| formula | symmetry | system | method | remark | interaction energy of the pair (negative for attraction) [eV] |
|---|---|---|---|---|---|
| AgNi7B4 | No. 71 | dopants on nearby sites | r2SCAN+SOC | doubtful: it includes the strain energy of another functional's geometry | -0.083 |
| Li8PbNa7S8 | No. 8 | widely separated impurity pair | PET-OMat-S (machine-learned potential) | - | 0.706 |
| Ag10Au2AlSn3 | Pmm2 | far pair | GGA-PBEsol | - | 0.151 |
| Ga7SeN8 | Cm | far pair | GGA-PBEsol | - | -0.604 |
| Al12Ga9In3Ge2As22 | No. 8 | widely separated impurity pair | CHGNet 0.3.0 (machine-learned potential) | - | -0.539 |
| Al7Ga7O12F2 | No. 2 | middle impurity pair | r²SCAN | doubtful | -0.149 |
| Sn4Pd11Al | No. 40 | widely separated impurity pair | SevenNet-l3i5 (machine-learned potential) | - | 0.209 |
| Al4Sc4SO11 | No. 1 | dopants on nearby sites | CHGNet 0.3.0 (machine-learned potential) | - | -0.361 |
| Pd6IrCo5 | No. 8 | dopants on nearby sites | r2SCAN+rVV10 | doubtful: it includes the strain energy of another functional's geometry | 0.052 |
| AgCu8Au9 | No. 8 | widely separated impurity pair | r²SCAN | doubtful: the cell, or its vacuum, may be too small for this result | 0.121 |
| Sn7ZnIr4 | No. 71 | dopants on nearby sites | optB88-vdW | doubtful: it includes the strain energy of another functional's geometry | 0.226 |
| Au2Ir6TaY7 | No. 44 | widely separated impurity pair | MS-PBEl | doubtful: it includes the strain energy of another functional's geometry | -0.391 |
| Ti13La2Se12 | No. 1 | dopants on nearby sites | r²SCAN | doubtful: the reference from which the result counts may be unsound | 0.688 |
| CaSr7Sb2As2 | No. 74 | widely separated impurity pair | PET-OMAD-S (machine-learned potential) | - | -0.016 |
| Mg12CSe11 | No. 1 | dopants on nearby sites | PET-OMat-S (machine-learned potential) | - | 0.508 |
| Hf2Ca2Ge2O9Cl | No. 1 | middle impurity pair | PET-MAD-S 1.6 (machine-learned potential) | - | 0.035 |
| Ta6GeSe11 | No. 157 | middle impurity pair | SG4 | doubtful: it includes the strain energy of another functional's geometry | -0.431 |
| Hf2ZrTiAsS7 | P1 | close pair | rVV10 | doubtful | -1.258 |
| Al9Ga6As2P10Sb3 | No. 5 | middle impurity pair | PET-OMat-S+D3(BJ) (machine-learned potential) | - | 0.044 |
| V4O9Br | P1 | far pair | GGA-PBEsol | doubtful: the reference from which the result counts may be unsound | 0.406 |
| Nb2Cu4K2TeSe7 | No. 8 | widely separated impurity pair | r2SCAN+D3(BJ)+SOC | doubtful: it includes the strain energy of another functional's geometry | 0.004 |
| Zn6Hg2SeS7 | No. 1 | middle impurity pair | TM | doubtful: it includes the strain energy of another functional's geometry | 0.077 |
| ZnNb6BaO9 | No. 24 | widely separated impurity pair | HSE | doubtful: it includes the strain energy of another functional's geometry | 0.327 |
| Co2V13Ti | No. 8 | dopants on nearby sites | PET-MAD-S 1.6 (machine-learned potential) | doubtful: the cells may differ in a second way, such as a distortion that only some of them made, so their differences needn't come from the stated change | -0.337 |
| AuY7O12 | No. 1 | dopants on nearby sites | GAM | doubtful: it includes the strain energy of another functional's geometry | -1.269 |
| Al5Ga2SiP2Sb6 | No. 1 | widely separated impurity pair | HSE | doubtful: it includes the strain energy of another functional's geometry | -0.189 |
| Ga2Ag4LaCa5 | No. 107 | widely separated impurity pair | r²SCAN | doubtful | -0.273 |
| Ta4B7P | No. 25 | middle impurity pair | PET-OMat-S (machine-learned potential) | - | -0.399 |
| Mo3ScCo8 | C2 | far pair | r²SCAN | doubtful: the cells may be in different spin or electronic states, so their differences needn't come from the stated change | -2.476 |
| Sn16Ga2Ag9 | No. 8 | widely separated impurity pair | AM05 | doubtful: it includes the strain energy of another functional's geometry | -0.207 |
| Fe8ReCo7 | No. 139 | dopants on nearby sites | r²SCAN | doubtful | -0.333 |
| Zr2Co12GaSi6 | Pm | close pair | MACE-MPA-0 (machine-learned potential) | - | 0.396 |